When Ru/Nb(2 ML)/Mo(110) (single adatom, pseudomorphic film) is calculated with r²SCAN+rVV10 (remark: not checked against measurements; the added element's arrangement is assumed), the surface migration energy by the hopping mechanism, easiest direction is 0.407 eV.